Computed values

When Sc substituting for Cu (site 1 of 2) in Cu3AsSe4 (space group I-42m) (1 in 12) is calculated with r²SCAN, the lattice constant a is 5.639 Å, the lattice constant c is 11.14 Å, the mean distance from the doped site to its 4 nearest neighbours is 2.580 Å and the change in volume per atom is 3.427 %. We ran r2SCAN+rVV10 on Mo substituting for Ge in GeBi2Te4 (space group R-3m) (1 in 4) and found that its lattice constant a is 4.329 Å, its lattice constant c is 41.78 Å, its mean distance from the doped site to its 6 nearest neighbours is 2.878 Å and its change in volume per atom is -0.719 %. When a Ga-for-C substitution (Ga_C) in NiC4N6 (space group P42/mnm) (1 in every 16 substituted) is calculated with r²SCAN, the lattice constant a is 6.641 Å, the lattice constant c is 7.377 Å, the mean distance from the doped site to its 2 nearest neighbours is 1.785 Å and the change in volume per atom is 0.618 %. When a Sb-for-Nb substitution (Sb_Nb) in Ta2NbMoSe8 (space group P-6m2) (1 in every 4 substituted) is calculated with r2SCAN+D3(BJ), the lattice constant a is 3.439 Å, the lattice constant c is 25.91 Å, the mean distance from the doped site to its 6 nearest neighbours is 2.734 Å and the change in volume per atom is 1.513 %. When CaNi5Al7 (space group Imm2) is calculated with r²SCAN, the lattice constant a is 4.966 Å, the lattice constant b is 8.594 Å and the lattice constant c is 8.431 Å. When a Si-for-C substitution (Si_C) in V3C (space group Cmcm) (1 in every 6 substituted) is calculated with r²SCAN, the lattice constant a is 3.026 Å, the lattice constant b is 8.537 Å, the lattice constant c is 6.919 Å, the mean distance from the doped site to its 9 nearest neighbours is 2.380 Å and the change in volume per atom is 4.196 %. We ran PBEsol on a N-for-O substitution (N_O) (site 2 of 2) in Gd3YO6 (space group R-3) (x_N = 8.33%) and found that its lattice constant a is 9.638 Å, its lattice constant c is 11.44 Å, its mean distance from the doped site to its 4 nearest neighbours is 2.374 Å and its change in volume per atom is 0.811 %. When Nb3Zn (space group Pm-3n) is calculated with r²SCAN, the lattice constant a is 5.149 Å.